At the r2SCAN level, Se substituting for O in CuRh2O4 (Fd-3m) (1 in 16) shows a lattice constant a of 8.617 Å, an average bond length at the dopant site (4 nearest neighbors) of 2.309 Å and a volume change per atom of 3.925 %.
At the r2SCAN level, Ni(Ag) (site 7 of 8) in AuAg8In3 (No. 156) (1-in-32 replacement) shows a lattice constant a of 3.044 Å, a cell length c of 27.97 Å, an average bond length at the dopant site (12 nearest neighbors) of 2.923 Å and a volume change per atom of -0.758 %.